DFT results

With ωB97X-D3(BJ), we obtain for the gas-phase oxidative addition of CH3CH2I to Pt(CH3)2(CO) to form Pt(C2H5)(CH3)2I(CO) (remark: the path may end in a higher isomer of the product) a d(C–I) of the broken bond in the product of 4.23 angstrom, a BO_Mayer(C–I) of the broken bond in the product of 0.05, a r_Pt–C (new bond, product geometry) of 2.06 angstrom, a Pt-C Mayer BO (bond formed, product) of 0.85, a r_Pt–I (new bond, product geometry) of 2.64 angstrom and a Pt-I Mayer BO (bond formed, product) of 0.71.
Calculations on the gas-phase oxidative addition of CH3CH2I to the iridium complex Ir(hfac)(CO)2, yielding Ir(C2H5)(hfac)I(CO)2 (hfac: hexafluoroacetylacetonate) with ωB97X-D3(BJ) (remark: the path may end in a higher isomer of the product) yield a d(C–I) of the broken bond in the product of 4.81 angstrom, a BO_Mayer(C–I) of the broken bond in the product of 0.16, a r_Ir–C (new bond, product geometry) of 2.11 angstrom, an Ir-C Mayer BO (bond formed, product) of 0.82, a r_Ir–I (new bond, product geometry) of 2.71 angstrom and an Ir-I Mayer BO (bond formed, product) of 0.68.